{"compound": "CsCl-type VMn", "method": "PET-OMat-S (machine-learned potential)", "longitudinal wave velocity of the polycrystalline aggregate [km/s]": 7.113, "polycrystalline transverse sound velocity [km/s]": 3.942, "elastic Debye temperature θD [K]": 573.5}